Computed values

At the MACE-MPA-0 (machine-learned potential) level, Au2MgZn (P4/mmm, no. 123) (on the lattice of Au2AgZn) shows a minimum optical phonon frequency ω_min at the Γ point (imaginary modes negative) of 50.48 cm⁻¹.